Calculated properties

Formula & Space group & System & Theory & Remark & Result \\
\hline
tetradymite-type Sb2Te2Se & No. 166 & - & r2SCAN with spin-orbit coupling & - & electronic band gap (r2SCAN meta-GGA, SOC included) 0.00 eV \\
CaIn2O4 & Fd-3m & - & Boltzmann equation in r2SCAN & - & coherence fraction κ_C/(κ_P + κ_C) at 300 K from r2SCAN BTE calculations 3.94 %; max/min LTC anisotropy at 300 K (DFT-r2SCAN + BTE) 1.00; minimum over directions of the lattice thermal conductivity κ_l at 300 K from r2SCAN Boltzmann transport 14.71 W m-1 K-1; mean relative phonon linewidth at 300 K (BTE, r2SCAN) 1.55 %; average κ_L at 300 K (BTE, r2SCAN) 14.71 W m-1 K-1 \\
Bi6VO12 & No. 148 & (0001)-oriented surface & r²SCAN & perhaps lowered by a distortion & E_surf 0.19 J m⁻² \\
ilmenite-type ZnTiO3 & R-3 & - & r2SCAN+rVV10 & - & magnetization M 0.00 μB/atom \\
clinosafflorite (cobalt diarsenide) & - & - & r²SCAN & - & κ_L along the highest-κ direction at 300 K (r2SCAN, BTE) 31.00 W m-1 K-1; relative increase in r²SCAN κ_lat at T = 300 K on removing phonon-isotope scattering 0 % \\
K2Ce2S5 & Cmce & - & r²SCAN & - & inverse absorption coefficient α⁻¹ at 30.4 nm from time-dependent density functional theory 50.5 nm; inverse absorption coefficient α⁻¹ at 58.4 nm from time-dependent density functional theory 12.4 nm; TD-DFT reflectivity R at λ = 30.4 nm 0.83 %; TD-DFT reflectivity R at λ = 58.4 nm 4.9 % \\
BGGS & No. 1 & - & an independent-particle absorption spectrum (r2SCAN, shifted to HSE06's gap) & - & computed offset of the absorption edge above E_g 0.09 eV; 589 nm birefringence 0.059; n at 589 nm 2.40 \\
CuMg3O4 & No. 221 & - & HSE06 & - & cell volume per atom 9.3 Å³ per atom \\
Ca2LaCu6 & No. 74 & - & r²SCAN & - & rigidity modulus 23 GPa; Young's modulus 62 GPa \\
LiAlTe2 & I-42d & - & r²SCAN & - & magnetization M 0.00 μB/atom \\
ZnMnIn4S8 & No. 8 & - & r2SCAN+rVV10 & - & formation energy per atom -0.83 eV atom⁻¹ \\
MAX-phase Hf2AlC & - & - & r2SCAN with the coupling to phonons & - & electronic specific heat coefficient γ calculated with r2SCAN 3.18 mJ/(mol K²) \\
Sr3GeBr2 & No. 71 & - & HSE06 & - & computed E_g 0.47 eV \\
SiTeS & No. 14 & - & strained cells' levels (r2SCAN, without spin-orbit coupling) & - & hole deformation potential Ξ_h 0.9 eV \\
LiCu2O2 & No. 62 & - & r²SCAN & - & rigidity modulus 48 GPa; Young's modulus 124 GPa \\
KAu3In4 & No. 123 & - & r2SCAN+rVV10 & - & bulk elastic modulus 60 GPa \\